With PET-MAD-S 1.6 (machine-learned potential), we obtain for Ge2SiC in Pmm2 (+2% uniaxial strain along [010]) (remark: doubtful: it relaxed to a cell whose proportions differ from the given one's by over 8%) an average volume per atom of 16.1 Å3/atom.
With r2SCAN meta-GGA, we obtain for Hf2TiGeO8 in Cm an average volume per atom of 12.9 Å3/atom.
With PET-OMAD-S+D3(BJ) (machine-learned potential), we obtain for In3GaSe3S in P3m1 (-0.8% biaxial strain in the (0001) plane) an average volume per atom of 25.1 Å3/atom.
Calculations on HfTaSi2 in P4/mmm with PET-OMat-S (machine-learned potential) yield an average volume per atom of 18.0 Å3/atom.
With BLYP+D3, we obtain for Al2InGaO6 in R3 (at 2 GPa) an average volume per atom of 10.2 Å3/atom.
With r²SCAN+rVV10, we obtain for Cu2NF in P-4m2 (at 10 GPa) an average volume per atom of 10.6 Å3/atom.
Calculations on Pb4SnSeTe4 in Imm2 (+2.4% uniaxial strain along [001]) with PET-OMat-S (machine-learned potential) yield an average volume per atom of 34.3 Å3/atom.
Calculations on TlCr3F10 in Fm-3m with PBE+U yield an average volume per atom of 11.6 Å3/atom.